RPBE at r2SCAN's lattice predicts that B on C's site in 4H-SiC (space group P63mc) (4H polytype, charge +1, C3v symmetry) (remark: may depend on the cell's size and k-points) has a mean separation of the defect's boron atom from 4 neighbouring silicon atoms of 1.958 Å. HSE06-D3(BJ) on r2SCAN+rVV10 geometries predicts that the AbBcA BaCcB → AbBcA CbAaC slide of an α-In2Se3-type In2S3 bilayer, upper layer fourfold side up, lower fourfold side down (-4% in-plane biaxial strain, sites labeled bottom to top, uppercase for anions and lowercase for cations) (remark: not checked against measurements; a layer's own planes slip at some shifts, so it may keep its form only by symmetry) has a change in the electrostatic potential step (top vacuum minus bottom vacuum) of -0.9 mV and a 2D ferroelectric polarization (half the magnitude of the out-of-plane dipole change per area on switching) of 0.004 pC/m. HSE06-D3(BJ)//r2SCAN+rVV10 gives the etch step (*Si)(*SiH)2Si(NH2) + H2O(g) → (*Si)(*SiH)Si(NH2)(OH) + *SiH2 (H2O breaking the Si-Si chain bond) on H/Si(110) at a coverage of one H on every top-layer Si atom (cell area 1.25 nm²) (remark: r2SCAN+rVV10 missed its lab check on barriers) an activation energy E_a with respect to the adsorbed reactant state of 2.34 eV, a relative TS energy (separated reactants = 0) of 2.05 eV and a reverse barrier height of 1.62 eV. r2SCAN+rVV10 gives O/H:Ge(100)-(2×1) (one H on every dimer atom, 0.8 O nm⁻²) (1.28 nm² supercell) (remark: from a provisional projection) a mean O–Ge bond ICOHP for added O coordinated by 1 Ge and 1 H atoms of -7.03 eV, an average O–Ge bond order (ICOBI) for added O coordinated to 1 Ge and 1 H of 0.81, a mean ICOHP of the O–H bonds of added O with 1 Ge and 1 H neighbors of -9.10 eV and a mean O–H BO from ICOBI for added O bound to 1 Ge and 1 H of 0.82. r2SCAN + Landauer transport predicts that the Sn impurity in a Σ3 [1-10](112) symmetric tilt boundary of FCC Ir (substituted for Ir, areal solute concentration 2.76 atoms/nm²) (remark: this method missed its lab check on pure metals' clean boundaries; may not be converged) has an increase in resistance-area product over the clean boundary of 0.161 fΩ m², a specific resistance of 0.735 fΩ m², a mean probability of electron backscattering at the interface of 59.5 % and a Landauer conductance per unit area of 0.8096 ×10¹⁵ S/m². r2SCAN-D4/SMD//B3LYP-D4 with no outer waters and a literature proton hydration energy predicts that the ionization of the monoanion [Au(C3H3O4)(OH)]⁻ to the dianion [Au(C3H2O4)(OH)]²⁻ and H⁺ in aqueous media (ligand, in any protonation state: malonate) (remark: the same calculation in ωB97M-V/SMD missed its lab check; the method's mean absolute error on like measurements is 4.0 log units) has an acid dissociation constant (pKa) at 25 °C of 9.9. HSE06 on r2SCAN geometries gives a Zn atom (bonded to 4 O; 3.69 Å from the defect) at interstitial H (charge -1; as H on metal; nearest metals Zn at 1.7 Å, Ga at 1.7 Å, Zn at 2.5 Å, Zn at 2.9 Å and Zn at 3.1 Å) in amorphous In-Ga-Zn oxide (In:Ga:Zn = 1:3:6) (remark: such values missed their lab check; a learned potential made the glass; usually not the lowest form at this charge) a C_Q (e²qQ/h) of ⁶⁷Zn of -16.4 MHz. rev-vdW-DF2 gives the band of the Si-O stretch of OH bonded to Si (2 modes per cell) at the reacting site after the step O-HfI3* + NH3 → O-HfI2(NH2)* + HI (earlier: HfI4 binds at O-H and loses I as HI) on (101) surface of α-cristobalite SiO2 with 4.9 Q³ silanols/nm² (1.6 nm² surface cell) (remark: such values missed their lab check in r2SCAN+rVV10; the product may have lower forms) an intensity-weighted band centre (harmonic) of 942 1/cm. harmonic transition-state theory on RPBE//rev-vdW-DF2 predicts that the cleavage of Si3H8* into SiH3SiHSiH3* and H* on the (100) face of Co/Si-terminated CoSi predosed with 0.6 iPr-dad per square nanometre (1.56 nm² cell, iPr-dad: 1,4-diisopropyl-1,4-diazabutadiene) (remark: an adsorbate has partly split; an adsorbed state may be short-lived; it may split as it lands) has a lg(k_fwd/s⁻¹) at 200 °C of 10.4, a lg(k_fwd/s⁻¹) at 300 °C of 10.9 and a lg(k_fwd/s⁻¹) at 400 °C of 11.3. TASK gives an O vacancy near the interface of amorphous Al2O3 on β-Ga2O3(-201) (1.1 Å into the amorphous Al2O3 from interface 1, at a site bonded to 3 Al) (remark: one site in one model; a metastable level in HSE06; the same calculation in HSE06 missed its lab check) a (+1/0) trap energy level above the β-Ga2O3 valence band (E_T − E_V) of 2.77 eV. RPBE predicts that an isolated Mn adatom on strained Rh(111) (in-plane ε_xx = ε_yy = −1.5%) (remark: the same calculation in r2SCAN+rVV10 missed its lab check on metal adatoms) has a ΔE_ads from the free atom (negative = exothermic) of -3.034 eV. r2SCAN+rVV10//rev-vdW-DF2 predicts that the reaction Mo(CH2CHCHCH2)2(CH2CHCHCH)* → Mo(CH2CHCHCH2)2* + CH2CHCHCH* on Mo(110) (remark: this method puts whole depositions too far uphill) has a Δ_rE for separately adsorbed species of 0.13 eV. r²SCAN predicts that a Ga atom (neighbours O at 1.84, 1.86, 1.87 and 1.89 Å; nearest metal In at 2.96 Å) in amorphous InGaZnO_x (In/Ga/Zn molar ratio 2/1/2) (defect-free, melt-quenched sample 5) (remark: not checked against measurements; a learned potential made the glass) has a Ga 1s binding energy shift in the initial-state approximation, relative to the Ga mean in the pristine film of -0.06 eV. rev-vdW-DF2 predicts that Al(CH3)2Cl(a) → Al(CH3)2(a) + Cl(a) on Al-terminated RuAl(100) predosed to a coverage of 13.0 F atoms/nm² (supercell area of 1.07 nm²) (remark: the layer rearranges into a higher form than its reference, and a lower one may exist) has a stretched Al-Cl bond length in the TS geometry (bond breaking) of 3.48 Å, an absolute value of the transition-state imaginary frequency, frozen slab of 63 1/cm, a net Bader charge of the adsorbate at the transition state of 0.15 e and a ZPE(TS) − ZPE(reactant state) of 0.00 eV. r²SCAN predicts that an O atom (bonded to 2 Ga and 1 Zn; 3.54 Å from the defect) at an O vacancy (charge +2; the missing O was bonded to 4 Zn; nearest metals Zn at 1.9 Å, Zn at 2.1 Å, Zn at 2.4 Å, Zn at 3.0 Å and Zn at 3.3 Å) in amorphous Ga-Zn-O with Ga:Zn = 1:2 (remark: not checked against measurements; a learned potential made the glass; without the cell's charged background, about 0.2 eV higher per unit of positive charge; with the core hole its sign may differ) has an O 1s binding energy shift in the initial-state approximation, relative to the O mean in the pristine film of -0.02 eV and a ΔE_B(O 1s, initial state) with respect to the same site in the defect-free cell of -0.05 eV. r2SCAN+rVV10 predicts that antipolar Pbca-HfO2 with 6.25% of the host cations replaced by calcium and 12.5% by tantalum (cell and ions relaxed to zero stress, single Hf26Ta4Ca2O64 SQS cell) (remark: not checked against measurements) has a relative energy (polar Pca2_1 phase = 0) of -16.3 meV per formula unit. rev-vdW-DF2 predicts that the Ta(CH3)3Cl2* → Ta(CH3)3Cl* + Cl* step on Al-terminated Al3Ta(110) at a CH3CH(CH2)CH3 precoverage of 3.6 nm⁻² (supercell area of 1.4 nm²) (remark: this method missed its lab check on clean surfaces' barriers; the barrier may be too high, as the path starts above the reactants' lowest state; the saddle has no imaginary mode on a rigid slab; the layer rearranges into a higher form than its reference, and a lower one may exist; it binds differently on the clean surface) has a transition-state energy relative to that on the clean surface, both referenced to the gas phase of 0.88 eV. HSE06 gives a Ge vacancy near the interface of HfO2 on Ge(001) (3.2 Å into the Ge from interface 1, the upper (001) face of Ge against HfO2, at a site bonded to 4 Ge) (remark: one site in one model) a net spin moment, q = 0 of 0.00 μ_B and a minimum Ge–Ge distance across the vacancy (q = 0) of 3.30 Å. r2SCAN on HSE06 geometries predicts that the Cu(i)–La(Hf) pair in monoclinic HfO2 (space group #14) (charge +1, spin 1/2, about C1 symmetry, nucleus: Hf with 7 O at 2.05 to 2.23 Å and 1 Cu at 2.56 Å, 2.56 Å from the atom with the most spin) has a net spin within the atom's Voronoi cell of -0.006 electrons. r2SCAN+rVV10 predicts that La-doped polar orthorhombic HfO2 (Pca2₁) with La on 6.25% of cation sites and charge-compensating vacancies on 1.56% of O sites (film constrained in plane to the (111) net of the polar phase, biaxially strained by 0%, own lowest-energy orientation, alloy modeled by one Hf30La2O63 SQS) (remark: not checked against measurements) has a shortest pseudocubic lattice parameter of 5.045 Å, a b_pc (a_pc ≤ b_pc ≤ c_pc) of 5.095 Å and a long-axis lattice parameter of the pseudocubic cell of 5.260 Å. r2SCAN ΔSCF on r2SCAN+rVV10 geometries predicts that a surface Ti atom (bonded to 8 Si, and to P of the adsorbate; 0.1 Å below the adsorbate-free surface's top heavy atom) beside intact adsorbed PCl3 on pristine (001) facet of C54-type TiSi2 (at a coverage of 0.64/nm²) (remark: its lab check passed, but had no case like this; the thin slab distorts; the surface is metastable, as it has a lower form; at best metastable, as a reacted form is lower) has a ΔE_B(Ti 2p3/2) relative to the substrate line of 0.05 eV, an initial-state Ti 2p3/2 chemical shift referenced to the substrate signal of 0.26 eV and a final-state contribution to the Ti 2p3/2 core-level shift relative to the substrate peak of -0.21 eV. rev-vdW-DF2 gives the band of the symmetric Ru-C stretch of CH2 bonded to C and two Ru (mixed with the skeletal bend at CH2 bonded to C and two Ru; one mode per cell) at the reacting site after the step ZnEt2 → ZnEt* + Et* on Ru(0001) covered by a quarter monolayer of hcp-hollow O in a (2×2) structure (1.0 nm² surface cell) (remark: such values missed their lab check in r2SCAN+rVV10; the product may have lower forms) a harmonic normal-mode frequency of 379 1/cm. DD-PBE0 on HSE06 geometries predicts that the Hf(Zr)–C(O) pair in monoclinic ZrO2 (charge +3, spin 1/2, on the O site with 3 Zr at a mean 2.09 Å, about C1 symmetry, nucleus: O with 3 Zr at 2.14 to 2.20 Å and 1 Hf at 2.30 Å, 2.54 Å from the atom with the most spin) has a ¹⁷O isotropic hyperfine coupling constant of -12.8 MHz, an axial component of the ¹⁷O hyperfine tensor, (A∥ − A_iso)/2 of -3.10 MHz, a ¹⁷O nuclear quadrupole coupling e²Qq/h of -1.05 MHz and a net spin within the atom's Voronoi cell of 0.024 electrons. r²SCAN gives an O atom (bonded to 3 In and 1 Zn; 3.27 Å from the defect) at interstitial H (charge +1; as a hydroxyl; nearest metals Zn at 2.5 Å, In at 2.8 Å, In at 2.9 Å, In at 2.9 Å and In at 3.0 Å) in amorphous InGaZnO_x (In/Ga/Zn molar ratio 10/1/1) (remark: such values missed their lab check; a learned potential made the glass) a C_Q(¹⁷O) of 1.79 MHz and an electric-field-gradient (EFG) asymmetry η of 0.31. r2SCAN on HSE06 geometries gives the Li(Al)–Ga(Al) pair in 2H-AlN (charge +1, spin 3/2, about Cs symmetry, nucleus: Al with 4 N at 1.87 to 1.89 Å, 1.89 Å from the atom with the most spin, mean of 2 alike) (remark: the isotropic part lacks core polarization) an a_iso(²⁷Al) of -8.52 MHz and a ²⁷Al dipolar hyperfine coupling b (A_∥ = a_iso + 2b) of 0.33 MHz. rev-vdW-DF2 predicts that the step Al(acac)_ad → Al_ad + acac_ad on the Pt(111) slab (acac: acetylacetonate) (remark: this method missed its lab check) has an activation energy from the adsorbed reactant of 2.40 eV. ωB97M-V predicts that the gas-phase reaction Y(OMe)3 + NH3 → Y(NH2)(OMe)2 + MeOH (remark: not checked against measurements; the saddle lies below the separated products; the reactants first form a complex; the barrier from the reactants' complex may be much higher) has a one-step Gibbs free energy barrier at 298 K and 1 bar relative to the separated reactants of 18 kJ mol⁻¹, a one-step Gibbs free energy barrier at 500 K and 1 bar relative to the separated reactants of 49 kJ mol⁻¹, a one-step Gibbs free energy barrier at 700 K and 1 bar relative to the separated reactants of 80 kJ mol⁻¹ and an Eyring activation entropy of one step at 298 K and 1 bar, with separated reactants as reference of -148 J/(mol K). HISS gives interstitial titanium near the Si(001)/SiO2 interface (model 2) (1.0 Å into the Si from interface 1, bonded to 3 O + 1 Si at charge +2, bonded to 3 O + 1 Si at charge -1) (remark: one site in one model; shallow levels aren't counted) a preferred charge state for a Fermi level at the Si valence-band edge of 1 e and a most stable charge state for a Fermi level at the Si conduction-band edge of -1 e. r²SCAN predicts that a H(F) center in orthorhombic YF3 (8d site, nearest neighbors 3 Y + 8 F, mean bond length 2.55 Å) (remark: may be far off, from a poor partition) has a Q_Bader(H), q = +2 of 0.74 e, a Q_Bader(H), q = 0 of -0.65 e, a Q_Bader(H), q = -1 of -0.71 e, a Q_Bader(H), q = -2 of -0.76 e, a Q_Bader(H), q = -3 of -0.75 e and a Q_Bader(H), q = -4 of -0.88 e. DD-RSH-CAM gives a Mg(i) center in antimonselite (Sb2Se3) (remark: the guest may have taken a host atom's site) a nearest-neighbor Mg-Se distance (charge state 0) of 2.49 Å. HSE06 predicts that Ga_Hf near the a-HfO2/a-InGaZn4O7 interface (1.0 Å from interface 1 in a-HfO2, coordinated by 7 O) (remark: one site in one model) has a net spin moment, q = +1 of 0.00 μ_B, a shortest bond distance from the Ga atom, to a neighbouring O, charge state +1 of 1.899 Å and a net atomic charge on the Ga atom from IAO population analysis, charge state +1 of 1.04 e. LAK on r2SCAN geometries gives an In atom (bonded to 4 O; to 5 O without the defect; 3.07 Å from the defect) at an O vacancy (charge +2; the missing O was bonded to 4 In; nearest metals In at 2.2 Å, In at 2.5 Å, In at 2.6 Å, In at 2.7 Å and In at 3.1 Å) in amorphous In-Ga-Zn oxide (In:Ga:Zn = 3:1:1) (remark: such values missed their lab check, which had only other elements; a learned potential made the glass) a C_Q (e²qQ/h) of ¹¹⁵In of -87 MHz.